Crystal, Symmetry, Case, Method, Result
GaSb, F-43m, "beryllium on the gallium sublattice at the Sb-core 90° Shockley partial dislocation, Burgers vector 1/6⟨112⟩, line along ⟨110⟩, glide plane (111), core structure: glide set, with the double-period reconstruction, one defect per 17.3 Å of line", r2SCAN, "d_min(Be–X) in bulk, X = any neighboring atom, charge state -1 2.48 Å; q_Löwdin(Be), bulk, defect charge -1 1.29 e"
GaN, P63mc, "interstitial Be at the threading edge (a-type) dislocation, Burgers vector 1/3⟨11-20⟩, line along [0001], glide plane (1-100), core structure: 5/7 ring, one defect per 10.4 Å of line", r2SCAN, "d_min(Be–X) in bulk, X = any neighboring atom, charge state +2 1.67 Å; q_Löwdin(Be), bulk, defect charge +2 1.62 e"